PBE predicts that Si2Zr3 [P4/mbm, #127] has a K0 of 134 GPa.
r2SCAN gives TiNi3 [R-3m] a formation energy of -0.46 eV per atom. Experimentally, TiNi3 (hexagonal, P63/mmc) has a formation enthalpy of -33.5 kcal/mol (298 K).
r2SCAN+rVV10 predicts that Cs2CaSnPo4 [I-42m] has a net magnetic moment μ of 0.00 μ_B/atom.
r2SCAN predicts that O3OsRb2 [P6_3/m, #176] has a formation energy of -1.43 eV per atom.